rhombohedral ordered YSc<sub>0.5</sub>In<sub>0.5</sub>N<sub>2</sub> [No. 160] | mBJ | calculated band gap 1.76 eV
rhombohedral tantalum vanadium boride (TaVB<sub>2</sub>) [No. 166] | PET-OMat-S (machine-learned potential) | lowest optical phonon at the zone centre (negative if imaginary) 225.2 cm⁻¹
rhombohedral YFeO<sub>3</sub> (yttrium orthoferrite) [No. 148] | MACE-MPA-0 (machine-learned potential) | lowest optical phonon at the zone centre (negative if imaginary) -111.3 cm⁻¹
rhombohedral copper chromium gallium oxide (Cu<sub>2</sub>Cr<sub>3</sub>GaO<sub>8</sub>) [No. 166] | PBE+U | lattice constant a 5.984 Å | lattice constant c 14.62 Å
luzonite Al<sub>0.25</sub>Ga<sub>0.75</sub>As [No. 215] | PET-OMat-S (machine-learned potential) (remark: without LO-TO splitting) | top optical phonon 341 cm⁻¹
Fe3Al [Fm-3m] | LDA | density of states within about 0.2 eV of the Fermi level 0.892 states/eV per atom | mean Fermi velocity 2.491 10⁵ m/s | spin polarisation near the Fermi level -47.69 % | largest spin moment on one atom 2.383 μB [experiment: ordered moment = 1.46 μB (for Fe, Fe II site, average)]
CsCl-type LiAg | r²SCAN+D3(BJ) | density of states within about 0.2 eV of the Fermi level 0.283 states/eV per atom | mean Fermi velocity 10.54 10⁵ m/s | shear modulus (Hill average) 14.98 GPa | Young's modulus (Hill average) 40.98 GPa | elastic constant C11 55.90 GPa | elastic constant C12 49.52 GPa
orthorhombic lutetium tantalum oxide (Lu<sub>3</sub>TaO<sub>7</sub>) [No. 65] | HSE06@PBE | calculated band gap 4.92 eV
tetragonal AgSbSe<sub>2</sub> (silver antimony selenide) [No. 123], -0.75% strain applied along the [110] axis | PET-OMat-S (machine-learned potential) | volume 24.0 Å³ per atom
La2MoN2O2 [P-6m2], at 10 GPa | revPBE (remark: doubtful) | density of states within about 0.2 eV of the Fermi level 0.244 states/eV per atom | spin polarisation near the Fermi level -40.13 % | largest spin moment on one atom 0.916 μB
trigonal ordered Ga<sub>0.5</sub>Al<sub>0.5</sub>N [No. 156] | GGA-PBE | energy relative to the Pm structure 3.49 meV/atom
rhombohedral Nb-Co-Ag compound Nb<sub>2</sub>Co<sub>3</sub>Ag [No. 166] | LDA | net moment 0.59 μB per atom